Calculated properties

When SiSe (#36) is calculated with HSE06 with spin-orbit coupling where it matters, over all directions, the electron band mass is 0.39 m0.
When BaTe3 (#113) is calculated with r2SCAN, without spin-orbit coupling, over all directions, the electron band mass is 0.63 m0.
We ran HSE06 with spin-orbit coupling where it matters, over all directions on AgZn2InTe4 (#121) and found that its electron band mass is 0.11 m0.
We ran HSE06 with spin-orbit coupling where it matters, over all directions on wurtzite-stannite Ag2HgSnS4 and found that its electron band mass is 0.15 m0.
When Zn4Te3Se (P-43m) is calculated with DFT-r2SCAN, the electron band mass is 0.13 m0.
We ran r2SCAN, without spin-orbit coupling, over all directions on Ba2ZnTeO6 (#225) and found that its electron band mass is 0.25 m0.
We ran r2SCAN, without spin-orbit coupling, over all directions on AgGaTe2 (#122) and found that its electron band mass is 0.09 m0.
We ran r2SCAN, without spin-orbit coupling, over all directions on ordered In0.75Ga1.25O3 (#230) and found that its electron band mass is 0.23 m0.
When cubic spinel ZnGa2O4 is calculated with HSE06 with spin-orbit coupling where it matters, over all directions, the electron band mass is 0.28 m0.
When Nb2AsO6F (Imma) is calculated with HSE06 with spin-orbit coupling where it matters, over all directions, the electron band mass is 0.77 m0.
When BaCdF4 (#141) is calculated with r2SCAN+rVV10, without spin-orbit coupling, over all directions, the electron band mass is 0.53 m0.
When Tl4SnSe4 (P21/c) is calculated with HSE06 with spin-orbit coupling where it matters, over all directions, the electron band mass is 0.63 m0.
We ran HSE06 with spin-orbit coupling where it matters on Ag2MoCl6 (#148) (remark: without spin-orbit coupling) and found that its electron band mass is 1.61 m0.
When Ga4GeSb2Se (#121) is calculated with r2SCAN, without spin-orbit coupling, over all directions, the electron band mass is 0.05 m0.
When MgZn3S4 (P-43m) is calculated with DFT-r2SCAN, the electron band mass is 0.22 m0.
We ran r2SCAN, without spin-orbit coupling, over all directions on MgSn2O5 (#63) and found that its electron band mass is 0.30 m0.